* InGaY2N4 [P-42m], +1.5% biaxial strain in the (100) plane, other dimensions held: GGA-PBE computed minimum direct energy gap 0.415 eV
* B₂NAs [P4̄m2]: HSEsol computed minimum direct energy gap 0.648 eV
* SrLi₂GeS₄ [I4̄2m]: GLLB-SC computed minimum direct energy gap 3.664 eV [experiment: band gap 3.75 eV (tetragonal)]
* ZrHf₃O₈ [P1], under +2.25% shear between [010] and [001]: GGA-PBEsol computed minimum direct energy gap 3.896 eV
* Sn₃CdO₄, 2D sheet, uniaxially strained in-plane by +1%, normal to a shortest lattice vector: GLLB-SC computed minimum direct energy gap 3.558 eV
* TiSnPb₂O₆ [P4mm]: GGA-PBE computed minimum direct energy gap 2.063 eV
* SnGe₃Se₄ [Pm]: GW (G0W0@PBE) computed minimum direct energy gap 1.129 eV
* rock-salt PbSe [Fm-3m], -0.5% biaxial strain in the (111) plane: GGA-PBEsol (remark: doubtful: the gap is so narrow that the bands may be crossed or inverted) computed minimum direct energy gap 0.154 eV [experiment: unstrained PbSe (rocksalt, Fm-3m): smallest direct gap 0.29 eV (300 K, direct)]